Calculated properties

r2SCAN+U run on Y₂Mn₂O₅ in No. 12 finished: magnetic moment = 0.00 μB per atom